DFT results

Calculations on HfTi2Te6 in P-31m (-3% biaxial strain in the (0001) plane, other dimensions held) with MS-B86bl yield an electronic DOS in a window of about ±0.2 eV centered on the Fermi energy of 0.431 states/eV per atom. With PET-OMAD-S+D3(BJ) (machine-learned potential), we obtain for aluminium orthovanadate in Cmcm a κ$_{l}$,avg (300 K) of 23.89 W m-1 K-1 and a directionally averaged lattice thermal conductivity at room temperature without isotope scattering of 23.92 W m-1 K-1. Calculations on CsK$_{2}$I$_{3}$ in P-3m1 with N12 (remark: without LO-TO splitting) yield a highest phonon wavenumber at q = 0 (without LO–TO splitting) of 117 cm^-1. With TM, we obtain for NbTi$_{2}$InB in P4/mmm a volume of 16.2 Å^3/atom. Calculations on HfZrTa$_{2}$N$_{2}$ in Imma with DFT-r2SCAN yield a volume of 14.3 Å^3/atom. With DFT-r2SCAN, we obtain for Ag$_{6}$Zn in C2/m an electronic DOS in a window of about ±0.2 eV centered on the Fermi energy of 0.267 states/eV per atom. Calculations on NiSnSb in R-3m with DFT (LDA) yield a theoretical energy gap of 0.00 eV. With DFT-PBEsol, we obtain for Zn2HgAsI3 in Pm (+2.4% biaxial strain in the (010) plane) an energy difference ΔE with respect to the unstrained lattice of 3.945 meV atom⁻¹ and an average in-plane stress (tensile positive) of 0.755 GPa. With DFT-r2SCAN, we obtain for Mg$_{2}$SeTe in R3m (-1.2% (0001) biaxial strain) a strain component in the direction normal to (0001) of 0.910 %. Calculations on Ba3Sr3As2PBr3 in Cm with PBEsol+D3(BJ) (remark: doubtful) yield a CBM effective mass of 0.40 m_0. Calculations on FePt$_{2}$Ni in P4/mmm (under uniaxial strain of -2.25% in the [001] direction) with HSEsol yield an electronic DOS in a window of about ±0.2 eV centered on the Fermi energy of 0.293 states/eV per atom, a spin polarization ratio near the Fermi energy of -45.93 %, a largest single-site spin moment (m$_{max}$) of 3.724 Bohr magnetons, an energy difference ΔE with respect to the unstrained lattice of 4.334 meV atom⁻¹ and a tension-positive uniaxial stress of -4.465 GPa. With DFT-HSE06, we obtain for AlBP$_{2}$ in Pmn2$_{1}$ (under uniaxial strain of +1.6% in the [001] direction) a theoretical energy gap of 1.33 eV. Calculations on BaZnCdO$_{3}$ in Imm2 with r²SCAN+D3(BJ)-ATM yield a static dielectric constant of 32.7. Calculations on AlB4N5 in Imm2 (at 12 GPa) with DFT-PBEsol yield a wavenumber of the lowest-lying optical phonon at the Brillouin zone centre (negative if imaginary) of 291.1 cm^-1, a κ$_{l}$,avg (300 K) of 245.5 W m-1 K-1 and a directionally averaged lattice thermal conductivity at room temperature without isotope scattering of 280.1 W m-1 K-1. Calculations on Cu2HgGeSSe3 in Cm (at 2 GPa) with MS2 (remark: doubtful: the gap is so narrow that the bands may be crossed or inverted) yield a theoretical energy gap of 0.04 eV. Calculations on LiAuH$_{2}$ in R-3m with DFT-r2SCAN yield a volume of 10.6 Å^3/atom. With DFT-PBEsol, we obtain for HfTiGe2O8 in I-4 (at 4 GPa) a wavenumber of the lowest-lying optical phonon at the Brillouin zone centre (negative if imaginary) of 141.3 cm^-1, an orientationally averaged electronic relative permittivity ε$_{r}$,∞ of 5.644, a direction-averaged n(0) of 2.376 and a birefringence (n$_{e}$ − n$_{o}$) of -0.093. With DFT-PBEsol, we obtain for Cu$_{2}$CdTiS$_{2}$Se$_{2}$ in Fmm2 a K$_{0}$ of 75 GPa. Calculations on Na$_{4}$Ta$_{3}$NbO$_{12}$ in Im-3m with HISS yield a theoretical energy gap of 4.25 eV. With BLYP, we obtain for SrBiAsO6 in P312 (-1.2% biaxial strain in the (0001) plane) a theoretical energy gap of 1.45 eV. With DFT-PBEsol, we obtain for AlWN$_{3}$ in P2$_{1}$/m (remark: doubtful) a directionally averaged hole effective mass (harmonic mean) of 1.107 m_0. Calculations on BaZnGa2Al in I-4m2 (+2% uniaxial strain along [001]) with DFT-HSE06 (remark: without LO-TO splitting) yield a highest phonon wavenumber at q = 0 (without LO–TO splitting) of 245 cm^-1. With DFT-r2SCAN, we obtain for AuZn$_{5}$ in P-62m (under 5 GPa) a cell parameter a of 4.721 Å, a lattice constant c of 4.330 Å, a theoretical density of 10.41 g cm⁻³, a mean distance to the closest neighbouring atom of 2.670 Å, a minimum distance from Au to its nearest neighbors of 2.704 Å and a longest Au bond length in the first coordination shell of 2.726 Å. With HISS, we obtain for MoNb₃CN₂ in Imm2 a volume of 11.5 Å^3/atom. With r²SCAN0, we obtain for Na3Ag3Sb2 in R-3m (+2% uniaxial strain along [0001], other dimensions held) a theoretical smallest direct gap of 1.952 eV, an energy difference ΔE with respect to the unstrained lattice of 1.481 meV atom⁻¹ and a tension-positive uniaxial stress of 0.887 GPa. Calculations on Ti$_{3}$Mo$_{2}$Cu in P4/mmm with DFT-PBEsol yield an electronic DOS in a window of about ±0.2 eV centered on the Fermi energy of 1.111 states/eV per atom. With HISS+SOC, we obtain for Au$_{2}$ZnGeTe$_{4}$ in I-4 (remark: doubtful: the gap is so narrow that the bands may be inverted) a CBM effective mass of 0.03 m_0. With DFT-HSE06, we obtain for cesium dibromoiodate(I) in R-3m a theoretical smallest direct gap of 3.325 eV, a directionally averaged hole effective mass (harmonic mean) of 1.600 m_0, an arithmetic mean of the Voigt and Reuss shear moduli of 3.43 GPa, a modulus of elasticity (Hill average) of 8.97 GPa, a C$_{11}$ of 12.54 GPa and a C$_{12}$ of 6.45 GPa. Calculations on β-gallium sesquioxide (-2.4% [100] uniaxial strain, lateral dimensions fixed) with DFT-HSE06 yield a theoretical energy gap of 4.30 eV. Measurements on unstrained Ga2O3 (C2/m) find a band gap of 4.9 eV (direct). With DFT-PBEsol, we obtain for In$_{2}$H$_{2}$O$_{2}$SeS in Pm (remark: doubtful) a directionally averaged hole effective mass (harmonic mean) of 0.447 m_0. Calculations on CuInSb in Fmmm with SG4 yield an enthalpy of formation of 0.04 eV/atom. Calculations on Y$_{4}$Pt$_{3}$Pd in P4/mmm with DFT (LDA) yield a volume of 20.1 Å^3/atom.